Computed values

Within HISS, the N_Si–H complex near the Si(001)/Si3N4 interface (2.1 angstroms inside the silicon from interface 1) (remark: one site in one model; includes a wider rearrangement of the stack; not checked against measurements) is found to have a binding energy Eb referenced to an isolated H atom, positive for a bound state, with the defect charge unchanged at +1 of 2.48 eV, a binding energy Eb referenced to an isolated H atom, positive for a bound state, with the defect charge unchanged at 0 of 3.68 eV, a binding energy Eb referenced to an isolated H atom, positive for a bound state, with the defect charge unchanged at -2 of 2.34 eV, a H detachment energy to a free atom (electron chemical potential at the Si valence band top, positive if bound) of 3.04 eV, a binding energy Eb with respect to a free H atom (EF at Si mid-gap, Eb > 0 if bound) of 3.68 eV and an energy required to remove H as a free atom with EF at the bottom of the Si conduction band of 3.47 eV. Within HISS, the N_Si–H complex near the Si(001)/HfO2 interface (8.2 Å inside the Si from interface 2, where its bottom (001) surface meets HfO2) (remark: one site in one model; the passivant doesn't stay bonded at the defect; not checked against measurements) is found to have a binding energy Eb referenced to an isolated H atom, positive for a bound state, with the defect charge unchanged at 0 of 2.96 eV, a H detachment energy to a free atom (electron chemical potential at the Si valence band top, positive if bound) of 2.51 eV, a binding energy Eb with respect to a free H atom (EF at Si mid-gap, Eb > 0 if bound) of 2.96 eV and an energy required to remove H as a free atom with EF at the bottom of the Si conduction band of 2.86 eV. Pt on Si's site with added H near the interface of SiO2 on Si0.75Ge0.25(001) strained to Si (depth in Si0.75Ge0.25 = 3.4 Å, relative to interface 1) was studied in DFT-HSE06 (remark: one site in one model; not checked against measurements), where its binding energy Eb referenced to an isolated H atom, positive for a bound state, with the defect charge unchanged at +1 equals 2.49 eV, its binding energy Eb referenced to an isolated H atom, positive for a bound state, with the defect charge unchanged at 0 equals 2.27 eV, its binding energy Eb referenced to an isolated H atom, positive for a bound state, with the defect charge unchanged at -1 equals 2.63 eV, its binding energy Eb referenced to an isolated H atom, positive for a bound state, with the defect charge unchanged at -2 equals 2.54 eV, its hydrogen binding energy referenced to the free atom (Fermi energy at the Si0.75Ge0.25 valence-band maximum, positive if favourable) equals 2.27 eV and its energy released on binding a free H atom with the Fermi level in the middle of the Si0.75Ge0.25 band gap equals 2.51 eV. Within DFT-r2SCAN, a Ga dangling bond with three N back-bonds plus an added H atom near the interface between Al2SiO5 and GaN(0001) (0.8 Å from the Al2SiO5/Ga-face GaN(0001) interface (interface 1), on the GaN side) (remark: one site in one model; a lower structure may be missing; a form with H as a separate proton is probably lower; not checked against measurements) is found to have a binding energy Eb referenced to an isolated H atom, positive for a bound state, with the defect charge unchanged at 0 of 3.16 eV and a hydrogen binding energy referenced to the free atom (Fermi energy at the GaN valence-band maximum, positive if favourable) of 0.92 eV. Within DFT-r2SCAN, substitutional nitrogen (N_O) with additional hydrogen near the a-HfO2/a-InGaZn4O7 heterointerface (0.5 Å deep in a-InGaZn4O7, measured from interface 1) (remark: one site in one model; the defect moves or rebonds away from this site; the passivant doesn't stay bonded at the defect; includes a wider rearrangement of the stack; its depth differs with its charge; not checked against measurements) is found to have a binding energy Eb referenced to an isolated H atom, positive for a bound state, with the defect charge unchanged at +3 of 3.40 eV and a binding energy Eb referenced to an isolated H atom, positive for a bound state, for the Fermi level at the middle of the amorphous InGaZn4O7 band gap of 3.40 eV. an N dangling bond (backed by two Si) with added H near the interface of Si3N4 on the polar faces of GaN (5.4 Å into amorphous Si3N4 from interface 1 (Ga face, (0001), of GaN)) was studied in DFT-r2SCAN (remark: one site in one model; a lower structure may be missing; a form with H as a separate proton is probably lower; not checked against measurements), where its binding energy Eb referenced to an isolated H atom, positive for a bound state, with the defect charge unchanged at 0 equals 4.64 eV and its hydrogen binding energy referenced to the free atom (Fermi energy at the GaN valence-band maximum, positive if favourable) equals 3.83 eV. Within DFT-r2SCAN, N on Si's site with added H near the interface of Si2N2O on Si(001) (3.9 Å into the Si from interface 1) (remark: one site in one model; includes a wider rearrangement of the stack; not checked against measurements) is found to have a binding energy Eb referenced to an isolated H atom, positive for a bound state, with the defect charge unchanged at 0 of 3.82 eV and an energy required to remove H as a free atom with EF at the bottom of the Si conduction band of 3.59 eV. Within DFT-r2SCAN, a V_O–H pair near the amorphous Al2O3/β-Ga2O3(-201) heterointerface (β-Ga2O3, d = 6.0 Å from interface 1) (remark: one site in one model; the passivant doesn't stay bonded at the defect; its depth differs with its charge; not checked against measurements) is found to have a binding energy (positive if bound) relative to a free H atom (Fermi level at the VBM of β-Ga2O3) of 4.11 eV and a binding energy (positive if bound) relative to a free H atom (Fermi level at mid-gap of β-Ga2O3) of 2.60 eV. Within HISS, substitutional carbon (C_O) with additional hydrogen near the a-HfO2/a-InGa3Zn2O8 heterointerface (1.9 Å deep in a-InGa3Zn2O8, measured from interface 1) (remark: one site in one model; includes a wider rearrangement of the stack; a lower state of another sort isn't counted; its depth differs with its charge; not checked against measurements) is found to have a binding energy Eb referenced to an isolated H atom, positive for a bound state, with the defect charge unchanged at +3 of 2.57 eV. Within HISS, an O vacancy–H complex in the interface region of Al2O3 on the In-terminated (001) surface of InP (0.1 Å into the amorphous Al2O3 from interface 1, the upper cation-terminated (001) face of InP against Al2O3) (remark: one site in one model; includes a wider rearrangement of the stack; a lower structure may be missing; the passivant doesn't stay bonded at the defect; a nearby site is lower; a lower state of another sort isn't counted; not checked against measurements) is found to have a hydrogen binding energy referenced to the free atom (Fermi energy at the InP valence-band maximum, positive if favourable) of 5.02 eV. (V_O + H) near the interface of amorphous SiO2 with overlying orthorhombic HfO2(100) (orthorhombic HfO2 side, distance to interface 1 = 0.3 Å) was studied in DFT-r2SCAN (remark: one site in one model; the passivant doesn't stay bonded at the defect; its depth differs with its charge; not checked against measurements), where its binding energy Eb referenced to an isolated H atom, positive for a bound state, with the defect charge unchanged at +2 equals 0.86 eV, its binding energy Eb referenced to an isolated H atom, positive for a bound state, with the defect charge unchanged at 0 equals 1.67 eV, its binding energy (positive if bound) relative to a free H atom (Fermi level at the VBM of orthorhombic HfO2) equals 5.06 eV and its binding energy (positive if bound) relative to a free H atom (Fermi level at mid-gap of orthorhombic HfO2) equals 2.61 eV. the oxygen-vacancy–hydrogen complex near the interface of Al2O3-capped Al0.25Ga0.75N(0001) (0.8 Å into amorphous Al2O3 from interface 1 (Ga face, (0001), of Al0.25Ga0.75N)) was studied in DFT-r2SCAN (remark: one site in one model; a nearby site is lower; a lower state of another sort isn't counted; a lower structure may be missing; not checked against measurements), where its energy released on binding a free H atom with the Fermi level in the middle of the Al0.25Ga0.75N band gap equals 3.22 eV. Within HISS, an O vacancy with added H near the interface of amorphous HfO2 on amorphous Al2O3 (0.9 Å into the amorphous HfO2 from interface 1) (remark: one site in one model; its depth differs with its charge; not checked against measurements) is found to have a binding energy Eb referenced to an isolated H atom, positive for a bound state, for the Fermi level at the conduction band minimum of amorphous HfO2 of 3.79 eV. C-site N complexed with H in the vicinity of the interface between SiO2 and basal-plane 4H-SiC (3.9 Å deep in 4H-SiC, interface 1, Si-face (0001) 4H-SiC/SiO2) was studied in HISS (remark: one site in one model; the passivant doesn't stay bonded at the defect; not checked against measurements), where its binding energy Eb referenced to an isolated H atom, positive for a bound state, with the defect charge unchanged at 0 equals 2.37 eV, its hydrogen binding energy referenced to the isolated atom (Fermi energy at the center of the 4H-SiC bandgap, positive if favorable) equals 0.48 eV and its hydrogen binding energy referenced to the isolated atom in the n-type limit (Fermi energy at the CBM of 4H-SiC, positive if favorable) equals 2.19 eV. Within DFT-HSE06, W substituting for Ga together with added H near the amorphous SiO2/amorphous InGaZnO4 interface (structural model 2) (6.8 Å deep in a-InGaZnO4, measured from interface 1) (remark: one site in one model; includes a wider rearrangement of the stack; an unsure charge correction; not checked against measurements) is found to have a detachment energy of hydrogen as a free atom when the Fermi level lies at the valence band edge of amorphous InGaZnO4 of 5.29 eV, a binding energy Eb referenced to an isolated H atom, positive for a bound state, for the Fermi level at the middle of the amorphous InGaZnO4 band gap of 3.98 eV and a binding energy Eb referenced to an isolated H atom, positive for a bound state, for the Fermi level at the conduction band minimum of amorphous InGaZnO4 of 2.66 eV. Within DFT-r2SCAN, N on O's site with added H near the interface of amorphous HfO2 on amorphous In3GaZn2O8 (2.6 Å into the amorphous In3GaZn2O8 from interface 1) (remark: one site in one model; includes a wider rearrangement of the stack; its depth differs with its charge; the passivant doesn't stay bonded at the defect; a nearby site is lower; a lower state of another sort isn't counted; not checked against measurements) is found to have a binding energy Eb referenced to an isolated H atom, positive for a bound state, with the defect charge unchanged at +5 of 3.34 eV, a detachment energy of hydrogen as a free atom when the Fermi level lies at the valence band edge of amorphous In3GaZn2O8 of 3.52 eV and a binding energy Eb referenced to an isolated H atom, positive for a bound state, for the Fermi level at the middle of the amorphous In3GaZn2O8 band gap of 3.34 eV. a Ga vacancy plus added H near the amorphous HfO2/amorphous InGaZnO4 interface (1.0 Å deep in a-InGaZnO4, measured from interface 1) was studied in HISS (remark: one site in one model; includes a wider rearrangement of the stack; an unsure charge correction; a broken-symmetry spin state; not checked against measurements), where its binding energy Eb referenced to an isolated H atom, positive for a bound state, with the defect charge unchanged at +4 equals 5.00 eV, its detachment energy of hydrogen as a free atom when the Fermi level lies at the valence band edge of amorphous InGaZnO4 equals 5.00 eV and its binding energy Eb referenced to an isolated H atom, positive for a bound state, for the Fermi level at the middle of the amorphous InGaZnO4 band gap equals 5.00 eV. Within DFT-HSE06, a Zn vacancy with added H near the interface of amorphous Al2O3 on ZnO(11-20) (depth in ZnO = 2.3 Å, relative to interface 1) (remark: one site in one model; not checked against measurements) is found to have a binding energy Eb referenced to an isolated H atom, positive for a bound state, with the defect charge unchanged at +1 of 4.71 eV, a binding energy Eb referenced to an isolated H atom, positive for a bound state, with the defect charge unchanged at 0 of 5.39 eV, a binding energy Eb referenced to an isolated H atom, positive for a bound state, with the defect charge unchanged at -1 of 5.19 eV, an energy released on binding a free H atom with the Fermi level in the middle of the ZnO band gap of 5.19 eV and an E_bind(H) (isolated-atom reference, exothermic positive, EF = E_CBM of ZnO) of 4.02 eV. Within DFT-HSE06, Sn on In's site with added H near the interface of amorphous HfO2 on amorphous In2O3 (3.0 Å into the amorphous In2O3 from interface 1) (remark: one site in one model; includes a wider rearrangement of the stack; its depth differs with its charge; not checked against measurements) is found to have a binding energy Eb referenced to an isolated H atom, positive for a bound state, with the defect charge unchanged at +3 of 3.47 eV. the P_Si–H complex near the Si(001)/Si4O5N2 interface (7.7 angstroms inside the silicon from interface 1) was studied in DFT-HSE06 (remark: one site in one model; not checked against measurements), where its binding energy Eb with respect to a free H atom (EF at Si mid-gap, Eb > 0 if bound) equals 1.19 eV and its energy required to remove H as a free atom with EF at the bottom of the Si conduction band equals 1.76 eV. Within HISS, F on N's site with added H near the interface of Al2O3 on GaN(0001) (0.4 Å from the Al2O3/Ga-face GaN(0001) interface (interface 1), on the GaN side) (remark: one site in one model; includes a wider rearrangement of the stack; not checked against measurements) is found to have a binding energy Eb referenced to an isolated H atom, positive for a bound state, with the defect charge unchanged at 0 of 1.19 eV, a binding energy Eb referenced to an isolated H atom, positive for a bound state, with the defect charge unchanged at -1 of 2.48 eV and an E_bind(H) (isolated-atom reference, exothermic positive, EF = E_CBM of GaN) of 1.95 eV. Within DFT-r2SCAN, O vacancy with added H near the amorphous La2O3/amorphous SiO2 interface (0.3 Å deep in a-SiO2, measured from interface 1) (remark: one site in one model; includes a wider rearrangement of the stack; its depth differs with its charge; not checked against measurements) is found to have a binding energy Eb referenced to an isolated H atom, positive for a bound state, for the Fermi level at the conduction band minimum of amorphous La2O3 of 2.83 eV. substitutional nitrogen (N_O) with additional hydrogen near the a-Al2O3/a-In3GaZn2O8 heterointerface (6.9 Å deep in a-In3GaZn2O8, measured from interface 1) was studied in DFT-HSE06 (remark: one site in one model; includes a wider rearrangement of the stack; its depth differs with its charge; not checked against measurements), where its binding energy Eb referenced to an isolated H atom, positive for a bound state, with the defect charge unchanged at +4 equals 3.36 eV and its binding energy Eb referenced to an isolated H atom, positive for a bound state, with the defect charge unchanged at +2 equals 3.37 eV. Ti on Si's site with added H near the interface of HfO2/SiO2 on Si0.75Ge0.25(001) strained to Si (3.2 Å into the Si0.75Ge0.25 from interface 1, the upper (001) face of Si0.75Ge0.25 against SiO2) was studied in DFT-r2SCAN (remark: one site in one model; not checked against measurements), where its binding energy Eb referenced to an isolated H atom, positive for a bound state, with the defect charge unchanged at -1 equals 2.37 eV, its energy released on binding a free H atom with the Fermi level in the middle of the Si0.75Ge0.25 band gap equals 2.25 eV and its E_bind(H) (isolated-atom reference, exothermic positive, EF = E_CBM of Si0.75Ge0.25) equals 2.37 eV. P_Si with additional H near the SiO2/Si(001) interface of model 3 (0.3 angstroms inside the silicon from interface 1) was studied in DFT-r2SCAN (remark: one site in one model; the passivant doesn't stay bonded at the defect; not checked against measurements), where its binding energy Eb referenced to an isolated H atom, positive for a bound state, with the defect charge unchanged at 0 equals 3.91 eV, its H detachment energy to a free atom (electron chemical potential at the Si valence band top, positive if bound) equals 3.16 eV, its binding energy Eb with respect to a free H atom (EF at Si mid-gap, Eb > 0 if bound) equals 3.54 eV and its energy required to remove H as a free atom with EF at the bottom of the Si conduction band equals 3.91 eV.